Calculated properties

1. trigonal Ga2SeS in P-3m1, neutral point defect Ga_{Se}, simulation box of 32 atoms: PBE+D3(BJ) average outward relaxation of the first-neighbor shell around the defect -0.128 Å, maximum host-atom displacement Δr_max 0.128 Å
2. cubic AlN in Fm-3m, neutral point defect V_{N}, simulation box of 32 atoms: PBE average outward relaxation of the first-neighbor shell around the defect -0.001 Å, maximum host-atom displacement Δr_max 0.005 Å
3. InSb, neutral point defect V_{In}, simulation box of 32 atoms: LDA average outward relaxation of the first-neighbor shell around the defect -0.501 Å, maximum host-atom displacement Δr_max 0.501 Å
4. hexagonal LaYH6O6 in P-6, neutral point defect V_{H} (site 2 of 2), simulation box of 28 atoms: r²SCAN average outward relaxation of the first-neighbor shell around the defect 0.121 Å, maximum host-atom displacement Δr_max 0.124 Å
5. rhombohedral Ga3AlO6 in R3, neutral point defect Al_{Ga} (site 3 of 3), simulation box of 40 atoms: PBE average outward relaxation of the first-neighbor shell around the defect -0.059 Å, maximum host-atom displacement Δr_max 0.075 Å
6. monoclinic CsNaH2O2 in Pm, neutral point defect V_{Na}, simulation box of 48 atoms: PBE average outward relaxation of the first-neighbor shell around the defect 1.233 Å, maximum host-atom displacement Δr_max 1.926 Å
7. MgAg6Zn in P4/mmm, neutral Ag vacancy (next to 8 Ag and 4 Zn), 32-atom cell: r²SCAN average outward relaxation of the first-neighbor shell around the defect -0.057 Å, maximum host-atom displacement Δr_max 0.074 Å
8. trigonal Ge2SbAsTe5 in P3m1, neutral point defect Sb_{As}, simulation box of 36 atoms: rev-vdW-DF2 average outward relaxation of the first-neighbor shell around the defect 0.108 Å, maximum host-atom displacement Δr_max 0.134 Å
9. C15 ZrV2 in Fd-3m, neutral point defect Zr_{V}, simulation box of 24 atoms: r²SCAN average outward relaxation of the first-neighbor shell around the defect 0.172 Å, maximum host-atom displacement Δr_max 0.179 Å
10. monoclinic NiPS3 in C2/m, neutral point defect S_{Ni}, simulation box of 30 atoms: r2SCAN+rVV10 average outward relaxation of the first-neighbor shell around the defect 0.195 Å, maximum host-atom displacement Δr_max 0.568 Å
11. 4H-ZnS, neutral point defect V_{S} (site 1 of 2), simulation box of 32 atoms: PBEsol average outward relaxation of the first-neighbor shell around the defect -0.220 Å, maximum host-atom displacement Δr_max 0.552 Å
12. rhombohedral Mg4AlSb in R-3m, neutral point defect V_{Mg} (10-fold site), simulation box of 24 atoms: PBEsol average outward relaxation of the first-neighbor shell around the defect -0.043 Å, maximum host-atom displacement Δr_max 0.110 Å
13. hexagonal TaWS2Se2 in P-6m2, neutral point defect V_{S}, simulation box of 24 atoms: PBE+D3(BJ) average outward relaxation of the first-neighbor shell around the defect -0.025 Å, maximum host-atom displacement Δr_max 0.036 Å
14. cubic In4Sb3P in P-43m, neutral point defect In_{Sb}, simulation box of 32 atoms: r²SCAN average outward relaxation of the first-neighbor shell around the defect -0.040 Å, maximum host-atom displacement Δr_max 0.183 Å
15. tetragonal W3MoO12 in P4mm, neutral point defect V_{W} (site 2 of 3), simulation box of 32 atoms: PBEsol average outward relaxation of the first-neighbor shell around the defect -0.369 Å, maximum host-atom displacement Δr_max 1.767 Å
16. hexagonal ZrSeTe in P-6m2, neutral point defect V_{Se}, simulation box of 24 atoms: PBE+D3(BJ) average outward relaxation of the first-neighbor shell around the defect 0.296 Å, maximum host-atom displacement Δr_max 0.989 Å
17. hexagonal SnGe3 in P6_3mc, neutral point defect V_{Sn}, simulation box of 32 atoms: PBEsol average outward relaxation of the first-neighbor shell around the defect -0.526 Å, maximum host-atom displacement Δr_max 0.576 Å
18. TiNbAlC in P-3m1, neutral Ti vacancy, 32-atom cell: r²SCAN average outward relaxation of the first-neighbor shell around the defect 0.090 Å, maximum host-atom displacement Δr_max 0.090 Å
19. orthorhombic CdZnSe2 in Pmc2_1, neutral point defect V_{Cd}, simulation box of 32 atoms: PBE average outward relaxation of the first-neighbor shell around the defect -0.154 Å, maximum host-atom displacement Δr_max 0.207 Å
20. InGa2PSb2 in Imm2, neutral Ga vacancy (next to 2 P and 2 Sb), 30-atom cell: PBEsol average outward relaxation of the first-neighbor shell around the defect -0.241 Å, maximum host-atom displacement Δr_max 0.485 Å
21. TiMoSeTe3 in P3m1, neutral Mo-on-Ti antisite, 24-atom cell: rev-vdW-DF2 average outward relaxation of the first-neighbor shell around the defect -0.009 Å, maximum host-atom displacement Δr_max 0.026 Å
22. monoclinic Ge3SiO8 in C2/m, neutral point defect V_{O} (site 3 of 3), simulation box of 36 atoms: PBEsol average outward relaxation of the first-neighbor shell around the defect 0.000 Å, maximum host-atom displacement Δr_max 0.287 Å
23. β-GaS in P6_3/mmc, neutral point defect V_{Ga}, simulation box of 32 atoms: PBE+D3(BJ) average outward relaxation of the first-neighbor shell around the defect 0.030 Å, maximum host-atom displacement Δr_max 0.912 Å
24. tetragonal Ru2Co3Si5 in P4/mmm, neutral point defect Co_{Si} (site 3 of 3), simulation box of 40 atoms: PBEsol average outward relaxation of the first-neighbor shell around the defect 0.027 Å, maximum host-atom displacement Δr_max 0.154 Å
25. rhombohedral Bi2Te2Se in R3m, neutral point defect Te_{Se}, simulation box of 35 atoms: PBE+D3(BJ) average outward relaxation of the first-neighbor shell around the defect 0.077 Å, maximum host-atom displacement Δr_max 0.078 Å
26. tetragonal YSi2TaO8 in I-4, neutral point defect V_{O} (site 1 of 2), simulation box of 24 atoms: r²SCAN average outward relaxation of the first-neighbor shell around the defect -0.128 Å, maximum host-atom displacement Δr_max 0.132 Å
27. orthorhombic Sb2Te3 in Pnma, neutral point defect V_{Sb} (7-fold site), simulation box of 40 atoms: PBE+D3(BJ) average outward relaxation of the first-neighbor shell around the defect -0.118 Å, maximum host-atom displacement Δr_max 0.603 Å
28. cubic Hf4C3N in Pm-3m, neutral point defect V_{N}, simulation box of 32 atoms: PBEsol average outward relaxation of the first-neighbor shell around the defect 0.081 Å, maximum host-atom displacement Δr_max 0.081 Å
29. trigonal Ge2As2Te5 in P-3m1, neutral point defect V_{Te} (next to 3 As), simulation box of 36 atoms: rVV10 average outward relaxation of the first-neighbor shell around the defect -0.028 Å, maximum host-atom displacement Δr_max 0.301 Å
30. cubic Tl2WCl6 in Fm-3m, neutral point defect W_{Tl}, simulation box of 36 atoms: PBE average outward relaxation of the first-neighbor shell around the defect -0.345 Å, maximum host-atom displacement Δr_max 0.355 Å
31. triclinic Zr2Sn2S3Se5 in P1, neutral point defect V_{Sn} (next to 1 S and 5 Se), simulation box of 24 atoms: PBE+D3(BJ) average outward relaxation of the first-neighbor shell around the defect -0.337 Å, maximum host-atom displacement Δr_max 1.103 Å
32. Al4SbPAs2 in Pm, neutral P vacancy, 32-atom cell: r²SCAN average outward relaxation of the first-neighbor shell around the defect -0.161 Å, maximum host-atom displacement Δr_max 0.504 Å